MgHg$_2$ (space group #139), r²SCAN geometry by HSE06 + Boltzmann transport with a constant mean free path (remark: the same calculation in r2SCAN missed its lab check; a component's sign depends on the scattering that is assumed) => ordinary weak-field Hall coefficient at 295 K (negative if electron-like) (field along a) 0.517 ×10⁻¹⁰ m³/C, ordinary weak-field Hall coefficient at 295 K (negative if electron-like) (field along c) -2.27 ×10⁻¹⁰ m³/C, ordinary weak-field Hall coefficient at 295 K (negative if electron-like) (averaged over directions) -0.411 ×10⁻¹⁰ m³/C
Si, Pt-Na pair (Pt$_{Si}$–Na$_{i}$), total magnetization (μB): 1 for q = +2, 0 for q = +1 by HSE06 (remark: the spin is unsure; the pair isn't bound at some charges; one charge would lose its carrier to a band) => transition level above valence band (+2/+1) 0.00 eV, transition level below conduction band (+2/+1) 1.14 eV
gaseous W(NH2)2, name: diamidotungsten by ωB97M-V//ωB97X-D3(BJ) (remark: not checked against measurements; a ground state's spin is unsure) => vertical ionization energy 7.42 eV, adiabatic ionization energy 6.47 eV, vertical electron affinity 0.72 eV, adiabatic electron affinity 0.83 eV
free pair of neutral sulfur and osmium atoms, osmium projectile, sulfur target at rest, energies in the laboratory system, classical scattering by the repulsive branch of the lowest state identified by scalar-relativistic r²SCAN (remark: not checked against measurements) => nuclear stopping cross section (at 693 eV) 675 eV Å², nuclear stopping cross section (at 2080 eV) 1300 eV Å², nuclear stopping cross section (at 6934 eV) 2330 eV Å², nuclear stopping cross section (at 20801 eV) 3580 eV Å²